Compound	Symmetry	Case	Theory	Remark	Result
Sc2ZrTiCo4	P4/mmm	+3.6% biaxial strain in the (100) plane, other dimensions held	r2SCAN meta-GGA	doubtful	avg. NN distance r<sub>NN</sub> 2.716 angstrom; min. Ti–1NN distance 2.692 angstrom; distance from Ti to its farthest first-shell neighbor 2.768 angstrom
Co<sub>2</sub>Ta	I4/mmm, No. 139	-	PBEsol+SOC	-	net spin moment 0.65 μB/atom